formula & space group & theory & average volume per atom [Å³/atom] \\
\hline
monoclinic Sr12LaCu12Sc11Se36 & C2/m & r2SCAN meta-GGA & 23 \\
Ho3SnSe2 & P-3m1 & r2SCAN+rVV10 & 25 \\